V_O near the SiO2/4H-SiC(11-20) interface, 2.0 Å from interface 1 in a-SiO2, coordinated by 2 Si by HISS (remark: one site in one model; shallow levels aren't counted; the defect moves or rebonds away from this site; a nearby site is lower; a lower state of another sort isn't counted) → most stable defect charge state at the valence-band edge of 4H-SiC 2 e, stable charge state for E_F at the 4H-SiC conduction band minimum -2 e